Calculated properties

According to PBE, the (010) surface of PdSeS (P21/c) (8.5 Å film) (remark: doubtful: it includes the strain energy of another functional's geometry) has a surface energy of 0.48 J/m2.

At the EAM (force field) level, a CoNi(001) slab (Fd-3m, cubic) (6.9 Å thick film) shows a surface energy of 1.98 J/m2.

At the r2SCAN level, the (001) surface of HfGeO4 (I41/a) (10.6 Å film) (remark: doubtful: it includes the strain energy of another functional's geometry) shows a surface energy of 1.24 J/m2.

At the PBEsol level, an ordered Hf<sub>0.5</sub>Ti<sub>0.5</sub>Si<sub>2</sub>(110) slab (F222, orthorhombic) (4.2 Å thick film) shows a surface energy of 2.12 J/m2.

According to PBE+rVV10L, a Ga<sub>2</sub>AlAs<sub>3</sub>(010) slab (Imm2, orthorhombic) (6.0 Å thick film) (remark: doubtful: it includes the strain energy of another functional's geometry) has a surface energy of 0.74 J/m2.

At the MACE-MPA-0 (machine-learned potential) level, a MoSi2-type Zr<sub>2</sub>Pd(100) slab (5.0 Å thick film) (remark: doubtful: the cell's symmetry or starting geometry may have kept it from a lower structure) shows a surface energy of 1.79 J/m2.

At the MACE-MPA-0 (machine-learned potential) level, the (100) surface of ZnO (P42/mnm) (5.5 Å film) shows a surface energy of 0.53 J/m2.

At the PET-MAD-S 1.6 (machine-learned potential) level, a Ta<sub>2</sub>VW<sub>3</sub>(010) slab (Cmmm, orthorhombic) (4.5 Å thick film) shows a surface energy of 3.07 J/m2.

At the r2SCAN level, the (10-10) surface of ScAgGe (P-62m) (9.8 Å film) (remark: doubtful: it includes the strain energy of another functional's geometry) shows a surface energy of 1.51 J/m2.

According to SevenNet-l3i5 (machine-learned potential), a FeSi-type AuBe(001) slab (4.7 Å thick film) has a surface energy of 0.89 J/m2.

At the PET-OMat-S (machine-learned potential) level, a ZnP<sub>2</sub>O<sub>6</sub>(001) slab (C2/c, monoclinic) (9.5 Å thick film) shows a surface energy of 0.95 J/m2.

At the r2SCAN+D4 level, a zinc-blende CdTe(110) slab (9.4 Å thick film) shows a surface energy of 0.34 J/m2.

According to PBE, a monoclinic Nb<sub>6</sub>C<sub>5</sub>(110) slab (4.5 Å thick film) (remark: doubtful: it includes the strain energy of another functional's geometry) has a surface energy of 2.76 J/m2.

According to PW91, a LiSn<sub>2</sub>As<sub>2</sub>(11-20) slab (R-3m, rhombohedral) (8.0 Å thick film) (remark: doubtful: it includes the strain energy of another functional's geometry) has a surface energy of 0.48 J/m2.

According to r2SCAN+rVV10, a BaSi<sub>2</sub>(110) slab (I4<sub>1</sub>/amd, tetragonal) (8.3 Å thick film) (remark: doubtful: it includes the strain energy of another functional's geometry) has a surface energy of 0.76 J/m2.

According to PBEsol, the (100) surface of In3P2Sb (I-4m2) (10.8 Å film) has a surface energy of 0.55 J/m2.

At the optB88-vdW level, the (001) surface of tetragonal WSi2 (I4/mmm) (7.8 Å film) (remark: doubtful: it includes the strain energy of another functional's geometry) shows a surface energy of 2.43 J/m2.

According to PBEsol, the (11-20) surface of AgAl (R-3m) (8.8 Å film) has a surface energy of 1.06 J/m2.

According to revPBE, a WAl<sub>5</sub>(10-10) slab (P6<sub>3</sub>22, hexagonal) (12.8 Å thick film) (remark: doubtful: it includes the strain energy of another functional's geometry) has a surface energy of 2.02 J/m2.

According to LDA+U, an A-type Gd<sub>2</sub>O<sub>3</sub>(0001) slab (11.7 Å thick film) (remark: doubtful: it includes the strain energy of another functional's geometry) has a surface energy of 1.08 J/m2.

At the PBE level, a δ-HfN(110) slab (4.8 Å thick film) shows a surface energy of 2.74 J/m2.

According to PET-OMAD-S (machine-learned potential), an ordered Zr<sub>0.25</sub>Ti<sub>1.75</sub>N(010) slab (Amm2, orthorhombic) (3.5 Å thick film) has a surface energy of 2.24 J/m2.

At the PBEsol level, a CoPtCu<sub>5</sub>(010) slab (Cm, monoclinic) (3.9 Å thick film) shows a surface energy of 2.05 J/m2.

According to PET-OMAD-S (machine-learned potential), a PbSnSTe(11-20) slab (R3m, rhombohedral) (8.8 Å thick film) has a surface energy of 0.29 J/m2.

At the PBE level, an ordered Hf<sub>0.5</sub>Ti<sub>0.5</sub>Ge<sub>0.5</sub>Si<sub>1.5</sub>(100) slab (C2, monoclinic) (4.3 Å thick film) (remark: doubtful: it includes the strain energy of another functional's geometry) shows a surface energy of 1.49 J/m2.

At the r2SCAN level, a Co<sub>2</sub>NiCu<sub>2</sub>(001) slab (Immm, orthorhombic) (12.4 Å thick film) (remark: doubtful: it includes the strain energy of another functional's geometry) shows a surface energy of 2.77 J/m2.

According to PBEsol, an ordered Sn<sub>0.2</sub>Ge<sub>0.8</sub>S<sub>0.2</sub>Te<sub>0.8</sub>(11-20) slab (R3m, rhombohedral) (4.2 Å thick film) has a surface energy of 0.27 J/m2.

According to PBEsol, a Pd<sub>2</sub>Ni<sub>5</sub>(100) slab (C2/m, monoclinic) (4.0 Å thick film) has a surface energy of 2.41 J/m2.

According to r2SCAN, a CaMg<sub>2</sub>Sb<sub>2</sub>(0001) slab (P-3m1, trigonal) (14.9 Å thick film) (remark: doubtful: it includes the strain energy of another functional's geometry) has a surface energy of 0.58 J/m2.

According to r2SCAN, the (010) surface of AuSe (C2/m) (7.5 Å film) (remark: doubtful: it includes the strain energy of another functional's geometry) has a surface energy of 0.83 J/m2.

According to SevenNet-l3i5 (machine-learned potential), a Ca<sub>3</sub>BN<sub>3</sub>(110) slab (P4/mmm, tetragonal) (10.1 Å thick film) has a surface energy of 0.53 J/m2.

According to LDA (VWN), a B1 RbBr(001) slab (17.0 Å thick film) (remark: doubtful: it includes the strain energy of another functional's geometry) has a surface energy of 0.15 J/m2.